Computed values

* SnGeIn4Te8, atomically thin sheet: DFT-PBE mean nearest-neighbor separation 2.941 Å, vertical height h between the lowest and highest atoms 10.61 Å, unit-cell edge length a 4.323 Å, cell parameter along the b axis 7.446 Å, mean In-site bond distance (CN = 6) 3.057 Å
* LaCrGe3 (#194), +3% equibiaxial strain in (11-20), other strain components zero: DFT-PBE mean nearest-neighbor separation 2.673 Å, shortest Ge nearest-neighbour distance 2.555 Å, longest Ge–X distance (X = first-shell neighbor) 2.694 Å
* Sn3Ge3Si6N16 (#1), -2.25% equibiaxial strain in (010), other strain components zero: DFT (r2SCAN) mean nearest-neighbor separation 1.745 Å, shortest Ge nearest-neighbour distance 1.784 Å, longest Ge–X distance (X = first-shell neighbor) 1.903 Å
* Na9Sn4 (#63), +4.5% [010]/[001] shear strain: DFT-PBE mean nearest-neighbor separation 3.150 Å, shortest Sn nearest-neighbour distance 2.847 Å, longest Sn–X distance (X = first-shell neighbor) 3.435 Å
* ZrSnS2Se2, atomically thin sheet: DFT-PBEsol mean nearest-neighbor separation 2.608 Å, vertical height h between the lowest and highest atoms 3.290 Å, unit-cell edge length a 3.658 Å, cell parameter along the b axis 6.501 Å, mean Zr-site bond distance (CN = 6) 2.644 Å
* KScZr2O6 (#25), same cell size and shape as KScTi2O6: DFT-PBE mean nearest-neighbor separation 2.036 Å, mean Zr-site bond distance (CN = 5) 1.984 Å
* Hf2CoNi3Si4 (C222), -3% uniaxial strain along [100], other dimensions held: DFT-PBEsol mean nearest-neighbor separation 2.329 Å, shortest Co nearest-neighbour distance 2.214 Å, longest Co–X distance (X = first-shell neighbor) 2.214 Å
* SnSi3Ge4 (Amm2), -3% biaxial strain in the (010) plane, other dimensions held: DFT-PBE mean nearest-neighbor separation 2.408 Å, shortest Ge nearest-neighbour distance 2.369 Å, longest Ge–X distance (X = first-shell neighbor) 2.573 Å
* NiSn (#62), under uniaxial strain of -2.25% in the [001] direction, other dimensions fixed: DFT-PBEsol mean nearest-neighbor separation 2.521 Å, shortest Sn nearest-neighbour distance 2.521 Å, longest Sn–X distance (X = first-shell neighbor) 2.664 Å
* SbAlP2 (#115), same cell size and shape as GaAlP2: DFT-PBEsol mean nearest-neighbor separation 2.305 Å, mean Sb-site bond distance (CN = 4) 2.498 Å
* Pt5AlP (#123), same cell size and shape as Pt5InP: DFT-PBE mean nearest-neighbor separation 2.593 Å, mean Al-site bond distance (CN = 12) 2.842 Å
* Ba2ZrTiO6 (#25), +1.5% [001]/[100] shear strain: DFT-PBE (remark: doubtful: the cells may differ in a second way, such as a distortion that only some of them made, so their differences needn't come from the stated change) mean nearest-neighbor separation 2.139 Å, shortest Ba nearest-neighbour distance 2.841 Å, longest Ba–X distance (X = first-shell neighbor) 3.113 Å
* Li2MnCoAs2 (P-4m2), +1.6% uniaxial strain along [100], other dimensions held: DFT-PBE (remark: doubtful) mean nearest-neighbor separation 2.496 Å, shortest Li nearest-neighbour distance 2.697 Å, longest Li–X distance (X = first-shell neighbor) 2.852 Å
* ZnFeSe2 (#115), same cell size and shape as MnFeSe2: rev-vdW-DF2 mean nearest-neighbor separation 2.456 Å, mean Zn-site bond distance (CN = 8) 2.481 Å
* ScAl2 (#227), same cell size and shape as YAl2: DFT-PBE mean nearest-neighbor separation 2.944 Å, mean Sc-site bond distance (CN = 16) 3.300 Å
* ordered Hf0.5Zr0.5Si (#11), +1% equibiaxial strain in (001), other strain components zero: DFT-PBE mean nearest-neighbor separation 2.622 Å, shortest Zr nearest-neighbour distance 2.742 Å, longest Zr–X distance (X = first-shell neighbor) 2.924 Å
* NbWTe3S, atomically thin sheet, same cell size and shape as NbWSe3S: DFT-PBEsol mean nearest-neighbor separation 2.573 Å, vertical height h between the lowest and highest atoms 3.975 Å, mean Te-site bond distance (CN = 3) 2.755 Å
* RhSn (#194), same cell size and shape as PtSn: DFT-PBE mean nearest-neighbor separation 2.768 Å, mean Rh-site bond distance (CN = 8) 2.774 Å
* Al4P2AsSb (#25), under uniaxial strain of +2% in the [010] direction, other dimensions fixed: DFT-PBEsol mean nearest-neighbor separation 2.449 Å, shortest Al nearest-neighbour distance 2.414 Å, longest Al–X distance (X = first-shell neighbor) 2.642 Å
* WTi (#11), same cell size and shape as WMo: DFT-PBEsol mean nearest-neighbor separation 2.691 Å, mean Ti-site bond distance (CN = 8) 2.733 Å
* GaSc2AlB2N6 (#8), under uniaxial strain of +2% in the [100] direction, other dimensions fixed: DFT-PBE mean nearest-neighbor separation 1.742 Å, shortest Sc nearest-neighbour distance 2.031 Å, longest Sc–X distance (X = first-shell neighbor) 2.598 Å
* FeCo2Ni (P4/mmm), on the lattice of FePt2Ni: DFT-PBE mean nearest-neighbor separation 2.657 Å, mean Co-site bond distance (CN = 12) 2.686 Å
* WMo3Te8 (P-6m2), +3% uniaxial strain along [1-100], other dimensions held: rVV10 mean nearest-neighbor separation 2.771 Å, shortest Te nearest-neighbour distance 2.771 Å, longest Te–X distance (X = first-shell neighbor) 2.793 Å
* W2CuAl5 (P4/mmm), +1.6% biaxial strain in the (110) plane, other dimensions held: DFT-PBE mean nearest-neighbor separation 2.674 Å, shortest W nearest-neighbour distance 2.674 Å, longest W–X distance (X = first-shell neighbor) 2.904 Å